Calculated properties

cubic InAs [F-43m, #216] (under a constant hydrostatic pressure of 8 GPa, in shear on (111) along [11-2], other stresses relaxed, stress and strain counted from the hydrostatic state) was studied in DFT (r2SCAN), where its d(In–As) of the most stretched bond at shear strain γ = 17.5% equals 2.568 Å, its d(In–As) of the most stretched bond at shear strain γ = 21% equals 2.572 Å, its d(In–As) of the most stretched bond at shear strain γ = 24.5% equals 2.577 Å, its d(In–As) of the most stretched bond at shear strain γ = 26.2% equals 2.579 Å, its d(In–As) of the most stretched bond at shear strain γ = 28% equals 2.582 Å and its d(In–As) of the most stretched bond at shear strain γ = 31.5% equals 2.588 Å.